Simulation summary

formula; symmetry; system; method; result
Ga3BO6; Pnma; (121) surface; r²SCAN+rVV10; surface energy γ 1.57 J m⁻²
orthorhombic Ti6IrSnO(201) surface; Pmn21; -; DFT-PBEsol; surface energy γ 2.11 J m⁻²
orthorhombic Ca3AsN(100) surface; -; -; DFT-r2SCAN; ionization potential (IP) 2.05 eV
triclinic Fe4As5Te3; P1; -; DFT-r2SCAN; "ρ_calc 7.78 g/cm^3; E_hull (compound itself excluded from the hull) 23 meV/atom; cohesion energy 3.42 eV per atom"
monoclinic Ba4Be3SiO6N2; C2/m; -; r²SCAN+rVV10; formation energy -2.54 eV per atom
orthorhombic Tb2FeSe4; Pnma; -; DFT-r2SCAN; "ρ_calc 5.95 g/cm^3; E_hull (compound itself excluded from the hull) 60 meV/atom"
orthorhombic NaZr8In4Al2N4; Pmm2; -; DFT-PBEsol; "ρ_calc 6.10 g/cm^3; E_hull (compound itself excluded from the hull) 126 meV/atom; DOS(E_F) 0.63 per eV per atom"
trigonal Hg13Te2; P-3m1; -; r²SCAN+rVV10; cell volume per atom 26.4 Å³/atom
tetragonal TaNb2Ni9(116) surface; I4/mmm; nonmagnetic calculation; DFT-r2SCAN; surface energy γ 2.46 J m⁻²
CsZr2N3; I4/mmm; -; DFT-r2SCAN; formation energy -1.40 eV per atom
rhombohedral LiNiCuZnSb2; R3m; -; r²SCAN+rVV10; magnetic moment 0.00 μB per atom
tetragonal Lu5Pd2Cu(102) surface; I4/mcm; -; DFT-r2SCAN; surface energy γ 1.17 J m⁻²
orthorhombic La10Cu7O22; Cmmm; -; r²SCAN+U+rVV10; bulk elastic modulus 154 GPa
cubic TaIrGe; F-43m; -; BEEF-vdW; cell volume per atom 18.3 Å³/atom
cubic CaLaAlSiO6; F-43m; -; DFT-r2SCAN; cell volume per atom 10.1 Å³/atom
tetragonal Ba24Co7O36(CO4); P-4m2; -; r²SCAN+U; "ρ_calc 5.93 g/cm^3; E_hull (compound itself excluded from the hull) 13 meV/atom"